Q: What does r2SCAN+rVV10 with HSE06 band edges give for the point defect Sb_{Ga} in ordered Ga0.25Al0.75Sb (P-43m, No. 215) (remark: further charges may be stable)?
A: The transition level above valence band (+2/+1) is 0.38 eV, the transition level below conduction band (+2/+1) is 0.74 eV, the transition level above valence band (+1/0) is 0.77 eV and the transition level below conduction band (+1/0) is 0.36 eV.

Q: What does hybrid DFT (HSE06) give for the point defect Si_{Zn} in ZnBa2Si2O7 (C2/c, No. 15) (remark: further charges may be stable)?
A: The transition level above valence band (+2/0) is 4.67 eV and the transition level below conduction band (+2/0) is 1.24 eV.

Q: What does r2SCAN with HSE06 band edges give for the point defect Li_{Zn} in Zn2SrO3 (Immm, No. 71) (remark: further charges may be stable)?
A: The transition level above valence band (+1/-1) is 0.09 eV and the transition level below conduction band (+1/-1) is 2.89 eV.

Q: What does hybrid DFT (HSE06) give for the point defect Cu_{i} in rhombohedral TiBaO3 (remark: further charges may be stable)?
A: The transition level above valence band (+3/+2) is 1.03 eV, the transition level below conduction band (+3/+2) is 3.17 eV, the transition level above valence band (+2/+1) is 2.67 eV and the transition level below conduction band (+2/+1) is 1.53 eV.